crystal; symmetry; case; theory; remark; surface energy [J m⁻²]
Hf2Mo3Ge4; P21/c; (100) surface, 12.8 Å film; r2SCAN+D3(BJ); -; 2.00
W4Pt5Cu; P4/mmm; (101) surface plane, 10.8 Å thin film; HISS; doubtful: it includes the strain energy of another functional's geometry; 2.85
Pd2In3; P4/mbm; (100) surface, 3.6 Å film; DFT (r2SCAN); -; 0.97
ordered Cd0.8Hg0.2S; Imm2; (010) surface plane, 10.3 Å thin film; MS2; doubtful: it includes the strain energy of another functional's geometry; 0.42